1. V_O near the interface of orthorhombic Hf₀.₅Zr₀.₅O₂ with its (100) face on amorphous Al₂O₃, 5.8 Å into the orthorhombic Hf0.5Zr0.5O2 from interface 2, at a site bonded to 2 Hf + 1 Zr: HSE (remark: one site in one model; this method missed its lab check) vertical level above valence band of orthorhombic Hf0.5Zr0.5O2 (charge +2 to +1) 4.93 eV, relaxation energy after the vertical transition (charge +2 to +1) 1.20 eV, vertical level above valence band of orthorhombic Hf0.5Zr0.5O2 (charge +1 to +2) 2.50 eV, relaxation energy after the vertical transition (charge +1 to +2) 1.23 eV, mass-weighted displacement ΔQ between the charge states (+2/+1) 3.9 amu^½ Å
2. Zr_Si near the interface of amorphous SiO₂ capped with orthorhombic Hf₀.₅Zr₀.₅O₂(100), 1.1 Å into the amorphous SiO2 from interface 1, at a site bonded to 4 O: HSE (remark: one site in one model; a metastable level; this method missed its lab check; includes rebonding) vertical level above valence band of orthorhombic Hf0.5Zr0.5O2 (charge +1 to 0) 3.13 eV, relaxation energy after the vertical transition (charge +1 to 0) 2.40 eV, mass-weighted displacement ΔQ between the charge states (+1/0) 9.3 amu^½ Å